DFT results

compound	symmetry	system	method	mean lattice thermal conductivity at 300 K by the Boltzmann equation in a learned potential, with one element's mass changed [W/(m K)]	lattice thermal conductivity in its best direction at 300 K by the Boltzmann equation in a learned potential, with one element's mass changed [W/(m K)]	lattice thermal conductivity in its worst direction at 300 K by the Boltzmann equation in a learned potential, with one element's mass changed [W/(m K)]	ratio of the best direction's lattice thermal conductivity to the worst's at 300 K by the Boltzmann equation in a learned potential, with one element's mass changed	mean lattice thermal conductivity with one isotope of each element at 300 K by the Boltzmann equation in a learned potential, with one element's mass changed [W/(m K)]	mean width of the phonons, as a share of their frequency, at 300 K by the Boltzmann equation in a learned potential, with one element's mass changed [%]
Sr2LuSbO6	P21/c	temperature: 300, mass of: Sb, mass: 209.0	Boltzmann equation in PET-MAD, on a structure that the potential relaxed and DFT didn't, with Sb's mass set to 209	4.51	4.76	4.34	1.10	4.52	2.3
K2TaSbO6	Fm-3m	temperature: 300, grain: 20, mass of: K, mass: 137.3	Boltzmann equation in PET-MAD, on a structure that the potential relaxed and DFT didn't, with K's mass set to 137.3	17.10	17.10	17.10	1.00	17.21	1.3
ScLuP2O8	P2/c	temperature: 300, mass of: Lu, mass: 45.0	Boltzmann equation in PET-MAD, on a structure that the potential relaxed and DFT didn't, with Lu's mass set to 45	11.55	15.59	9.32	1.67	11.57	1.2
In3Er2LaO9	P63cm	temperature: 300, mass of: La, mass: 209.0	Boltzmann equation in PET-OMat, on a structure that the potential relaxed and DFT didn't, with La's mass set to 209	6.60	7.45	6.18	1.21	6.67	2.5
TlLu2Ga3O9	P63cm	temperature: 300, mass of: Lu, mass: 45.0	Boltzmann equation in PET-MAD, on a structure that the potential relaxed and DFT didn't, with Lu's mass set to 45	7.94	10.17	6.83	1.49	8.04	2.3
Be2Na2AsP	P-6m2	temperature: 300, mass of: As, mass: 31.0	Boltzmann equation in PET-MAD, on a structure that the potential relaxed and DFT didn't, with As's mass set to 31	14.48	19.43	4.60	4.22	14.48	0.9